Calculated properties

* reaction Ni(CH2CHCH2)(Cp)* → Ni(cyclo[CCHCHCHCH])(CH2CHCH2)* + H* on Al/Ni-terminated NiAl(110) precovered with 4.3 C2H5 per nm², in-plane cell area 0.94 nm²: rev-vdW-DF2 (remark: the layer rearranges into a higher form than its reference, and a lower one may exist) C-H distance in the transition state (breaking bond) 1.68 Å, magnitude of the transition state's imaginary frequency (rigid slab) 788 cm-1, net Bader charge on the adsorbate in the transition state -0.40 e, zero-point correction to the forward barrier -0.16 eV